Calculated properties

[r2SCAN on HSE06 geometries] monoclinic HfO2, Sc–Ti complex (Sc_{Hf}–Ti_{Hf}), charge 0, spin 1/2, about C1 symmetry, nucleus: Hf with 7 O at 2.03 to 2.22 Å, 2.15 Å from the atom with the most spin (remark: a lower, rearranged state exists): net spin on the atom (in its Voronoi cell) = -0.013 electrons
[r2SCAN ΔSCF on r2SCAN+rVV10 geometries] α-quartz SiO2(10-10) with 7.6 vicinal silanols per nm², C atom (bonded to 3 H and Al; C-Al 1.96 Å) of intact adsorbed AlMe2Cl, coverage 0.76 per nm² (remark: not checked against measurements): core-level C 1s binding-energy shift (relative to C bonded to 3 H and Al in gaseous AlMe2Cl) = -0.96 eV, initial-state part of the C 1s shift (relative to C bonded to 3 H and Al in gaseous AlMe2Cl) = -0.18 eV, final-state (screening) part of the C 1s shift (relative to C bonded to 3 H and Al in gaseous AlMe2Cl) = -0.78 eV